Computed values

Ni on Hf's site at the I2 stacking fault on (0001) in Hf (P63/mmc) was studied in RPBE on r2SCAN geometries (remark: not checked against measurements; the reference site may not be converged; a lower structure may be missing), where its segregation energy at the site closest to the fault plane (negative = bound) equals -0.106 eV and its segregation energy at the lowest-energy site near the fault (negative = bound) equals -0.153 eV.
Within DFT-r2SCAN, interstitial cobalt at a coherent (111) twin boundary in cubic germanium (Ge) (Fd3̄m, No. 227) (charge +1) (remark: not checked against measurements) is found to have a segregation energy for the most stable site in the planar fault, with negative values meaning binding of -0.046 eV.
Within PBEsol on rescaled r2SCAN geometries (VASP), interstitial H at the intrinsic stacking fault on (111) in Al (Fm-3m) (remark: not checked against measurements) is found to have a segregation energy for the most stable site in the planar fault, with negative values meaning binding of -0.059 eV and a segregation energy on the site near the fault that is lowest in r2SCAN but not in this method, negative if bound of -0.031 eV.
Ir in place of one Al atom in the top plane of the Al-terminated NiAl(100) surface was studied in rev-vdW-DF2 (remark: this method missed its lab check on pure metals), where its energy of segregation from the corresponding site 5.7 Å deep to this site (negative if favorable) equals -1.34 eV.
Within DFT-r2SCAN, substitutional Zn solute on the Ta site at a coherent (112) twin boundary in cubic tantalum metal (Ta) (Im3̄m, No. 229) (after sliding sideways from the ideal structure) (remark: not checked against measurements; the reference site may not be converged) is found to have a segregation energy at the site closest to the fault plane (negative = bound) of -0.059 eV.
Within RPBE on rescaled rev-vdW-DF2 geometries, Co substituting for one Ru atom at a depth of 3.0 Å in Ru(101̄0) (remark: the same calculation in rev-vdW-DF2 missed its lab check on pure metals; its moment differs between functionals, so its structure may too; a lower magnetic state may have been missed; reference state: its moment differs between functionals, so its structure may too; reference state: a lower magnetic state may have been missed) is found to have an energy of segregation from the corresponding site 4.6 Å deep to this site (negative if favorable) of 0.08 eV.
Mo on Ru's site at the antiphase boundary on (110) in RuAl (Pm-3m) (with a shift of 1/2[1-11], after sliding sideways from the ideal structure) was studied in DFT-r2SCAN (remark: not checked against measurements; the reference site may not be converged), where its segregation energy at the site closest to the fault plane (negative = bound) equals -0.303 eV.
Ti on Zr's site at the coherent twin boundary through the cations on (111) in ZrN (Fm-3m) was studied in RPBE on r2SCAN geometries (remark: not checked against measurements), where its segregation energy at the site closest to the fault plane (negative = bound) equals 0.243 eV and its segregation energy at the lowest-energy site near the fault (negative = bound) equals 0.044 eV.
Substitutional Ca on the Al site at the (111) intrinsic stacking fault in cubic aluminium nitride (AlN) (F4̄3m, No. 216) (charge -1) was studied in HSE06 on r2SCAN geometries (VASP) (remark: not checked against measurements; uncertain by about 0.02 eV from the potential step across the fault), where its dopant segregation energy at the site closest to the fault plane, taken from the side of the polar fault with the lower dopant energy, negative values meaning segregation is favored equals 0.195 eV and its minimum segregation energy over sites near the planar fault, for the side of the polar fault on which the defect has the lower energy, negative if bound to the fault equals -0.083 eV.
Within RPBE on rescaled r2SCAN geometries (VASP), substitutional Hf solute on the Au site at a coherent (111) twin boundary in cubic gold (Au) (Fm3̄m, No. 225) (remark: not checked against measurements) is found to have a segregation energy at the site closest to the fault plane (negative = bound) of 0.032 eV and a segregation energy at the lowest-energy site near the fault (negative = bound) of -0.008 eV.
Within RPBE on r2SCAN geometries, As on Pt's site at the coherent twin boundary on (111) in Pt (Fm-3m) (remark: not checked against measurements) is found to have a segregation energy at the site closest to the fault plane (negative = bound) of -0.069 eV.
Within rev-vdW-DF2, iridium substituting for a single silicon atom 3.1 Å beneath the nickel-terminated (100) surface of delta-Ni₂Si (axes b < a < c) (remark: this method missed its lab check on pure metals; a whole plane shifted sideways, so it may depend on the slab's size) is found to have an energy of segregation from the corresponding site 3.5 Å deep to this site (negative if favorable) of -0.09 eV.